Simulation summary

With r2SCAN, we obtain for AlPd₈Zn₂ in C2/m a magnitude of C_Q(Al) of 3.83 MHz and a highest pure quadrupole resonance frequency of aluminum of 1.07 MHz.